Computed values

O-O dimer formed by self-trapped holes (peroxide, defect charge +2) in an amorphous oxide with cation ratio In:Ga:Zn = 2:1:3, on atoms within a few Å of an O site at the top of the valence band, originally bonded to Zn at 2.00 Å, Zn at 2.00 Å, Zn at 2.05 Å, In at 2.14 Å, Fermi level at the conduction band minimum, against the perfect film | HSE06 (relaxed in HSE06) (remark: a learned potential made the glass; not checked against measurements, and a related check on crystals missed; one site in one model) | formation energy (charge +2): 2.87 eV
Co(CO)2(NO) adsorbed on the Co/Si-terminated CoSi(100) surface | r2SCAN+rVV10//rev-vdW-DF2 (remark: the same calculation in rev-vdW-DF2 missed its lab check; some starts fell apart, so it may be short-lived; the slab's lower magnetic state isn't used) | formation energy (against Co(s), CH4(g), H2O(g), NH3(g) and H2(g)): 4.89 eV
AlH3Cl_ads on copper (111) | optB88-vdW//rev-vdW-DF2 (remark: the same calculation in rev-vdW-DF2 missed its lab check; some starts fell apart, so it may be short-lived) | formation energy (against Al(s), HCl(g) and H2(g)): -2.05 eV
adsorbed cyclo-CH2CH2CH2CHCHCH on the (111) surface of molybdenum | rev-vdW-DF2 (remark: this method missed its lab check) | formation energy (against CH4(g) and H2(g)): 3.92 eV
CH3CCHC(CH3)O adsorbed on the Al/Rh-terminated RhAl(110) surface | r2SCAN+rVV10//rev-vdW-DF2 (remark: the same calculation in rev-vdW-DF2 missed its lab check) | formation energy (against CH4(g), H2O(g) and H2(g)): 4.95 eV
AlH2 adsorbed on Al/Co-terminated CoAl(110) | rev-vdW-DF2 (remark: this method missed its lab check) | formation energy (against Al(s) and H2(g)): -1.68 eV
Ru(PhEt) adsorbed on Ru(0001), PhEt: ethylbenzene | RPBE//rev-vdW-DF2 (remark: the same calculation in rev-vdW-DF2 missed its lab check) | formation energy (against Ru(s), CH4(g) and H2(g)): 8.86 eV
Al(N(CH3)2)(Me-amd) adsorbed on Al-terminated θ-CuAl2(001), Me-amd: N,N'-dimethylacetamidinate | r2SCAN+rVV10//rev-vdW-DF2 (remark: the same calculation in rev-vdW-DF2 missed its lab check) | formation energy (against Al(s), CH4(g), NH3(g) and H2(g)): 4.06 eV
cyclo[CH2CH2CH2CH2CH]* on Si-terminated HfSi(210) (b < c < a setting) | rev-vdW-DF2 (remark: this method missed its lab check) | formation energy (against CH4(g) and H2(g)): 3.59 eV
chlorine interstitial (Cl_i) in amorphous In-Ga oxide with In:Ga = 2:1, site mean, EF set to the CBM, μ = ½E(Cl2) | DD-PBE0 (remark: a learned potential made the glass; not checked against measurements) | formation energy (charge -1): -0.65 eV
SiCl2SiCl3(ads) on the mixed Mo–Si termination of tetragonal MoSi2(110) | r2SCAN+rVV10//rev-vdW-DF2 (remark: the same calculation in rev-vdW-DF2 missed its lab check) | formation energy (against HCl(g), SiH4(g) and H2(g)): -6.34 eV
H* on Cl-precovered, Ni/Si-terminated NiSi(111) (3.5 Cl/nm²), 1.16 nm² of surface per periodic cell | r2SCAN+rVV10//rev-vdW-DF2 (remark: the same calculation in rev-vdW-DF2 missed its lab check on clean surfaces; the layer rearranges into a higher form than its reference, and a lower one may exist) | formation energy (against H2(g)): -0.22 eV | change in adsorption energy from the clean surface (positive if weaker): 0.52 eV
CH2C(O)CHC(CH)O adsorbed on Co(0001) | r2SCAN+rVV10//rev-vdW-DF2 (remark: the same calculation in rev-vdW-DF2 missed its lab check; its magnetic state may differ from rev-vdW-DF2's) | formation energy (against CH4(g), H2O(g) and H2(g)): 6.07 eV
CH3CHCHC adsorbed on Ir(211) | r2SCAN+rVV10//rev-vdW-DF2 (remark: the same calculation in rev-vdW-DF2 missed its lab check) | formation energy (against CH4(g) and H2(g)): 2.64 eV
fluorine interstitial (F_i) in amorphous In-Ga oxide with In:Ga = 3:1, fluoride site in the -1 state, F–cation distances 2.02 Å (Ga), 2.39 Å (In), 2.44 Å (In), EF at the CB edge, vs. ½F2 | HSE06 (remark: a learned potential made the glass; not checked against measurements; one site in one model) | formation energy (charge -1): -2.44 eV
one added water molecule (whole or as two hydroxyls) in amorphous Ga-Zn oxide (Ga:Zn = 1:1), at a site beside a void where it rests at charge 0 as two hydroxyls, with O bonded to Ga at 2.01 Å, Zn at 2.10 Å, Ga at 2.14 Å, and O bonded to Ga at 2.01 Å, Zn at 2.04 Å, Fermi level at the conduction band minimum, against water vapour | HISS (remark: a learned potential made the glass; not checked against measurements, and a related check on crystals missed; without dispersion; one site in one model) | formation energy (charge 0): -0.33 eV